Computed values

ordered Ba2Hf1.5Zr0.5O5S in P4mm (-1% equibiaxial strain in (001)) was studied in GGA-PBE, where its hole eff. mass (directional harmonic avg.) equals 0.696 m0 and its mean in-plane stress σ∥ (positive = tensile) equals -3.290 GPa.
Within PBE+D3(BJ), Mo2WTaS8 in Pmm2 (under uniaxial strain of -0.8% in the [001] direction) is found to have an average DOS within approximately ±0.4 eV of the Fermi level of 0.231 states/eV per atom, an energy relative to the unstrained structure of 0.812 meV per atom and a σ (uniaxial, tension positive) of -1.747 GPa.